Calculated properties

AgYTe2 (space group #160) | DFT-HSE06 | net magnetic moment μ: 0.0 Bohr magnetons per atom
Be2B2O5 (space group #5) | DFT-HSE06 | theoretical smallest valence-to-conduction band separation at the same k-point: 8.50 eV
Lu3Se4 (space group #12) | r2SCAN+rVV10 | mass per unit volume: 8.05 g/cm³ | energy above the convex hull of competing phases: -8 meV atom⁻¹ | E_coh: 5.56 eV/atom | Fermi-level density of states: 0.25 per eV per atom
BaTeF6 (space group #19) | r2SCAN+rVV10 | mass per unit volume: 5.49 g/cm³ | energy above the convex hull of competing phases: 15 meV atom⁻¹ | E_coh: 4.31 eV/atom
Cd2Se7O16 (space group P1) | DFT-r2SCAN | shear elastic modulus: 11 GPa | Young's modulus: 29 GPa
WOF6 (space group Cm), (10-1) surface | r2SCAN+U+rVV10 | surface energy: 0.1 J m-2
W2Mg2YHoLi2N8 (space group #1) | DFT-r2SCAN | bulk modulus K: 82 GPa
Sn12AgPd11Mg9Li15 (space group #156) | DFT-PBEsol | shear elastic modulus: 39 GPa | Young's modulus: 100 GPa
MgSiTe5 (space group #82) | r2SCAN+rVV10 | formation energy per atom: -0.3 eV/atom
tetragonal rhenium disilicide, (110) facet | DFT-r2SCAN | E_vac − EF: 4.7 eV; vs experiment: ReSi2 (phase not stated): work function 3.64 eV (thermionic emission)
AuInSiTe4 (space group I-4) | DFT-r2SCAN | net magnetic moment μ: 0.0 Bohr magnetons per atom
PtSr4Sb2 (space group #122), (001) facet | DFT-r2SCAN (remark: may be polar) | surface energy: 0.6 J m-2